Simulation summary

We ran optB88-vdW on Pd2TeSe3 in Pc (remark: doubtful: it includes the strain energy of another functional's geometry) and found that its formation energy is -0.22 eV/atom.
When double perovskite MgLa2TiO6 (+0.8% uniaxial strain along [100]) is calculated with DFT (PBEsol) (remark: doubtful), the hole mass (harmonic mean over directions) is 1.129 m_e.
We ran AM05 on TaNbC2 in P3m1 (remark: doubtful: it includes the strain energy of another functional's geometry) and found that its energy relative to the P-3m1 structure is -2.02 meV/atom.
When AuCu3-type Pd3Mg is calculated with PET-OMAD-S (machine-learned potential), the bulk modulus is 148 GPa.